Simulation summary

polar orthorhombic (Pca21) ZrO2 with Ta on 12.5% of the cation sites and N on 6.25% of the anion sites, stress-free, one quasi-random Zr28Ta4O60N4 cell; r2SCAN+rVV10; mean Born effective charge on Ta atoms 6.22 e; mean Born effective charge on Zr atoms 5.40 e; mean Born effective charge on O atoms -2.72 e; mean Born effective charge on N atoms -3.30 e
initially bare Si0.5Ge0.5(100), with buckled dimers (p(2×2)), after adsorbing 3.3 HCl per nm², removal of one surface atom as GeH(g), 1.23 nm² cell; HSE06//r2SCAN+rVV10 (remark: not checked against measurements; an upper bound; one random arrangement of the alloy); removal energy at the easiest site found, with any ligands taken from the surface 5.72 eV
L12 Al3Lu(111) under a thin melt-quenched TiN layer, layer of 43 atoms per nm², mean of 2 samples, 120 Å² surface cell; r2SCAN (remark: a learned potential made the layer); mean Al-N bond length at the interface with the substrate, added-atom bonds only 2.00 angstrom; mean Al-Ti bond length at the interface with the substrate, added-atom bonds only 2.88 angstrom; mean Lu-N bond length at the interface with the substrate, added-atom bonds only 2.38 angstrom; mean Lu-Ti bond length at the interface with the substrate, added-atom bonds only 3.19 angstrom
F_O in a-InGaZnO4 (cooling rate 3 K/ps), mean over sites, Fermi level at the conduction band minimum, against ½F2 and ½O2; DD-PBE0 (remark: a learned potential made the glass; not checked against measurements; some sites trap no further electrons); E^f (q = +1) -0.33 eV
second transition state in the aqueous cleavage of the Si-N bond of Si(NH2)2F-NHSiH3 (a cluster model of silicon nitride) by HF with H3O⁺, 3 further explicit waters, etchant at 1 mol/L, its parts already together, associative path; at this point: Si-O forms; B3LYP-D4/C-PCM; distance between the central Si and the leaving N 1.704 angstrom; magnitude of the imaginary frequency ν‡ 71 cm-1; r(Si–O, forming) 2.846 angstrom; angle of the bond being formed to the leaving-group bond 177 degrees
alpha-quartz SiO2 (P3221), C on Si's site next to interstitial H, charge +1, C1 symmetry, local vibrational mode: the 3rd highest of 6; r2SCAN (remark: its lab check passed, but had no case like this); ¹²C→¹³C isotope shift of the harmonic frequency for the defect's C atom -38.5 cm-1
amorphous Si28B24N54C8H10 cell representing SiBCN with 8 at.% H, reaction Si-C + NH3 → Si-NH2 + H-C of one molecule with one Si-C bond, at one 1.93 Å bond picked for a low transition state, with the attacked Si bonded to 3 N and 1 C, and the leaving C to 2 B and 2 Si at angles of 95°, 112° and 129° to the bond; PBE0-D3(BJ) on r2SCAN+rVV10 geometries (remark: the same calculation in r2SCAN+rVV10 missed its lab check on reaction energies; the glass is a bond-switching model; this glass's gap and easiest reactions may be those of defects); reaction energy relative to the gas-phase molecule and the pristine glass (negative = exothermic) -0.69 eV
bare Cu(111) surface, reaction MoCl5 → MoCl4* + Cl* at a full inhibitor layer of butylphosphonic acid (bound by BuPO3H2 → PC4H10O3* + ½ H2; 5.4 per nm²), less one molecule per cell,, 1.48 nm² cell, gas at 10 Pa; transition-state theory on r2SCAN+rVV10 (remark: not checked against measurements; each molecule is taken to wait as the bound ion; from a constrained structure, not a true saddle; the adsorbed precursor is ionized, so this holds only at about one per cell; the inhibitors move aside, over an unknown barrier; the product can fall back, so it assumes a further step that takes 1 s; the reference layer relaxed to a lower form; the top may be a constrained point on the way into the layer; with estimated vibrations); log10 of net reaction events per site per second at 250 °C, disregarding competing reactions -0.1; log10 of net reaction events per site per second at 400 °C, disregarding competing reactions -0.7; log10 of net reaction events per site per second at 550 °C, disregarding competing reactions -3.0
bare m-ZrO2(-111) surface, surface Zr atom (bonded to 6 O, and to Cl of the adsorbate; 1.4 Å below the adsorbate-free surface's top heavy atom) beside intact adsorbed SiMe3Cl, coverage 0.75 per nm²; r2SCAN+rVV10 (remark: at best metastable, as a reacted form is lower); minimum bond distance r_min(Zr–O) 2.06 angstrom; Zr-O bond length (max) 2.18 angstrom; bond length between surface Zr and adsorbate Cl 2.99 angstrom
first intermediate in the aqueous oxidation of the Ge-Si bond of Ge(OSiH3)(SiH3)2-SiH3 (a cluster model of SiGe under its native oxide) by HO2⁻, 3 further explicit waters, etchant at 1 mol/L, multistep oxidation; at this point: adduct; ωB97M-V/SMD//B3LYP-D4; Wiberg bond index (WBI) for the Ge-Si bond to the departing group 0.96; IAO partial charge of the central Ge 0.33 e; IAO atomic charge on the departing Si atom 0.43 e
hydrolysis of the Si-Si bond in Si(OH)3-SiH3 (a cluster model of silicon) in aqueous solution, 4 further explicit waters, in pure water, an alternative to the lowest path found, associative path; PBE0-D3(BJ)/SMD//B3LYP-D4 (remark: this method missed its lab check); Gibbs free energy barrier at 25 °C (largest rise from the reactants or any preceding minimum) 92.0 kJ mol⁻¹
Bi on O's site in free-standing monolayer BiOCl; dielectric-dependent range-separated hybrid r2SCAN (remark: the same atoms are lower as another defect; one charge is never the lowest in HSE06 (negative U); such values missed their lab check); (+/0) level relative to the valence band maximum 2.97 eV; donor ionization energy (+/0) 1.97 eV; CTL (+1/0) w.r.t. vacuum -5.84 eV; acceptor ionization energy (0/−) 2.78 eV; (0/−) level's depth below the conduction band minimum 2.15 eV; CTL (0/-1) w.r.t. vacuum -6.02 eV
Sn-doped t-HfO2 (P42/nmc) with 3.12% cation substitution and 1.56% of O sites vacant, the vacancies left uncompensated, stress-free, one quasi-random Hf31SnO63 cell; r2SCAN+rVV10 (remark: the cell is held, and may deform if free); mean Born effective charge on Sn atoms 3.15 e; mean Born effective charge on Hf atoms 5.27 e; mean Born effective charge on O atoms -2.64 e
reaction NH3* + Cl* → NH2* + HCl* on Mo(110) precovered with 8.9 Cl per nm², 1.12 nm² cell; r2SCAN+rVV10//rev-vdW-DF2 (remark: the same calculation in rev-vdW-DF2 missed its lab check on clean surfaces' barriers; the layer rearranges into a higher form than its reference, and a lower one may exist; the barrier may be too high, as the path starts above the reactants' lowest state); E_act vs. separately adsorbed reactants 1.16 eV
Ta in place of Hf at the 180° domain wall on (010) in polar orthorhombic (Pca21) HfO2, with the tetragonal pattern kept and the polar layers in register, charge +1, defect at (0, 0, 0) of the non-polar parent's cell, one defect per 53 Å² of wall; HSE06 on r2SCAN+rVV10 geometries (remark: not checked against measurements; uncorrected for its images' field, which can attract the wall); E_b to the domain wall (positive if attractive) 0.212 eV; magnitude of the energy change of the defect from one domain to the other 0.000 eV
hydrogenated amorphous silicon carbonitride (SiCN:H) with 39% H (modelled as Si36N22C28H54), reaction Si-CH3 + HCl → Si-Cl + CH4 of one molecule with one Si-CH3 bond, at one 1.87 Å bond picked as typical, with the attacked Si bonded to 1 H and 3 C, and the leaving C to 3 H and 1 Si at angles of 105°, 113° and 114° to the bond; rev-vdW-DF2 on r2SCAN+rVV10 geometries (remark: the same calculation in r2SCAN+rVV10 missed its lab check on reaction energies; the glass is a bond-switching model); E_products − E_reactants (free molecule and empty glass as reactants, byproduct removed to the gas phase) -1.17 eV